formula; symmetry; case; functional; result
BiBr3; No. 182; (0001) plane strained biaxially by -3%; rev-vdW-DF2; "reciprocal of the direction-averaged inverse hole effective mass 3.571 m₀; E(ε) − E(0) 7.178 meV per atom; average in-plane stress (σxx + σyy)/2 (tensile > 0) -1.188 GPa"
IrNi3Ge2Si2; No. 6; (001) plane strained biaxially by +3%; PBE; "density of states within about 0.2 eV of the Fermi energy 0.321 states/eV per atom; E(ε) − E(0) 17.19 meV per atom; average in-plane stress (σxx + σyy)/2 (tensile > 0) 6.471 GPa"
CdZnF4; Cmmm; -; PET-OMAD-S+D3(BJ) (machine-learned potential); cell volume per atom 13 Å³ per atom
SnPb2S3; No. 71; +4.5% (001) biaxial strain, out-of-plane dimension fixed; PBE; lowest zone-center optical phonon frequency (negative if imaginary) -116.4 1/cm
WNbVSi6; No. 3; ε_[001] = -0.8%, uniaxial; SevenNet-l3i5 (machine-learned potential); cell volume per atom 14 Å³ per atom
Ag2LiScCl6; No. 225; -; PBE; lowest zone-center optical phonon frequency (negative if imaginary) -115.5 1/cm
Ta2WN3; R32; -; r2SCAN; cell volume per atom 11 Å³ per atom
FeCoPt2; F-43m; -; PET-OMat-S (machine-learned potential); cell volume per atom 14 Å³ per atom